surface reaction CH$_{3}$N(CH)CH$_{3}$_ads → CH$_{3}$N(C)CH$_{3}$_ads + H_ads on single-crystal Rh(111); rev-vdW-DF2; r(C···H) of the scissile bond in the transition structure 1.34 Å; transition-state imaginary-mode wavenumber with immobile slab atoms, sign dropped 247 1/cm; net charge on the adsorbate at the saddle point (Bader partitioning) -0.07 e; ΔZPE‡ (forward) -0.13 eV
the reaction CH3CH2CHC* → CH3CHCHC* + H* on Al/Rh-terminated RhAl(110); rev-vdW-DF2; r(C···H) of the scissile bond in the transition structure 1.71 Å; transition-state imaginary-mode wavenumber with immobile slab atoms, sign dropped 526 1/cm; net charge on the adsorbate at the saddle point (Bader partitioning) -0.75 e; ΔZPE‡ (forward) -0.19 eV
the reaction CH3OH* → CH2OH* + H* on Si-terminated PtSi(011) (axes b < a < c); rev-vdW-DF2; r(C···H) of the scissile bond in the transition structure 2.39 Å; transition-state imaginary-mode wavenumber with immobile slab atoms, sign dropped 107 1/cm; net charge on the adsorbate at the saddle point (Bader partitioning) -0.27 e; ΔZPE‡ (forward) -0.20 eV
the reaction Ir(acac)3* → Ir(CH3C(O)CC(CH3)O)(acac)2* + H* on Ir(111) precovered with 1.9 acac per nm², 1.61 nm² cell, acac: acetylacetonate; rev-vdW-DF2 (remark: the barrier may be too high, as the path starts above the reactants' lowest state); r(C···H) of the scissile bond in the transition structure 1.51 Å; transition-state imaginary-mode wavenumber with immobile slab atoms, sign dropped 782 1/cm; net charge on the adsorbate at the saddle point (Bader partitioning) -0.48 e; ΔZPE‡ (forward) -0.19 eV
reaction Cu(hfac)2* → Cu(CF3C(O)CC(CF3)O)(hfac)* + H* on Al-terminated θ-CuAl2(001) precovered with 1.1 hfac per nm², 1.83 nm² cell, hfac: hexafluoroacetylacetonate; rev-vdW-DF2 (remark: the surface itself rearranges; the layer rearranges into a higher form than its reference, and a lower one may exist); r(C···H) of the scissile bond in the transition structure 1.92 Å; transition-state imaginary-mode wavenumber with immobile slab atoms, sign dropped 885 1/cm; net charge on the adsorbate at the saddle point (Bader partitioning) -5.58 e; ΔZPE‡ (forward) -0.26 eV
surface reaction CH$_{3}$C(CH$_{3}$)N_ads → CH$_{3}$C(CH$_{2}$)N_ads + H_ads on single-crystal Mo(111); rev-vdW-DF2; r(C···H) of the scissile bond in the transition structure 1.53 Å; transition-state imaginary-mode wavenumber with immobile slab atoms, sign dropped 983 1/cm; net charge on the adsorbate at the saddle point (Bader partitioning) -1.07 e; ΔZPE‡ (forward) -0.12 eV
cleavage of adsorbed CH$_{3}$CHC into adsorbed CH$_{2}$CHC and one H adatom on the Si-terminated (021) face of TiSi$_{2}$ in the C49 structure (lattice constants ordered a < c < b); rev-vdW-DF2; r(C···H) of the scissile bond in the transition structure 1.62 Å; transition-state imaginary-mode wavenumber with immobile slab atoms, sign dropped 884 1/cm; net charge on the adsorbate at the saddle point (Bader partitioning) -1.89 e; ΔZPE‡ (forward) -0.16 eV
reaction RuCp2* → Ru(cyclo[CCHCHCHCH])(Cp)* + H* on Ru(0001); rev-vdW-DF2; r(C···H) of the scissile bond in the transition structure 1.50 Å; transition-state imaginary-mode wavenumber with immobile slab atoms, sign dropped 793 1/cm; net charge on the adsorbate at the saddle point (Bader partitioning) -0.11 e; ΔZPE‡ (forward) -0.15 eV
the reaction CHOH* → COH* + H* on Al/Ni-terminated NiAl(110); rev-vdW-DF2; r(C···H) of the scissile bond in the transition structure 1.53 Å; transition-state imaginary-mode wavenumber with immobile slab atoms, sign dropped 643 1/cm; net charge on the adsorbate at the saddle point (Bader partitioning) -0.86 e; ΔZPE‡ (forward) -0.15 eV
reaction chd* → cyclo[CH2CHCHCHCHCH]* + H* on Al-terminated Al3Ti(110), chd: 1,3-cyclohexadiene; rev-vdW-DF2; r(C···H) of the scissile bond in the transition structure 1.59 Å; transition-state imaginary-mode wavenumber with immobile slab atoms, sign dropped 1120 1/cm; net charge on the adsorbate at the saddle point (Bader partitioning) -0.87 e; ΔZPE‡ (forward) -0.18 eV
the reaction CH2CHCH* → CHCHCH* + H* on Si-terminated tetragonal MoSi2(112); rev-vdW-DF2; r(C···H) of the scissile bond in the transition structure 1.67 Å; transition-state imaginary-mode wavenumber with immobile slab atoms, sign dropped 839 1/cm; net charge on the adsorbate at the saddle point (Bader partitioning) -1.69 e; ΔZPE‡ (forward) -0.16 eV
scission of CH$_{3}$C(CH$_{2}$)NC(CH$_{3}$)NC(CH$_{3}$)CH$_{3}$* into CH$_{3}$C(CH$_{2}$)NC(CH$_{3}$)NC(CH$_{2}$)CH$_{3}$* and H* on the (100) face of the δ phase of Ni$_{2}$Si terminated by Ni (axes b < a < c); rev-vdW-DF2; r(C···H) of the scissile bond in the transition structure 1.61 Å; transition-state imaginary-mode wavenumber with immobile slab atoms, sign dropped 805 1/cm; net charge on the adsorbate at the saddle point (Bader partitioning) -0.83 e; ΔZPE‡ (forward) -0.12 eV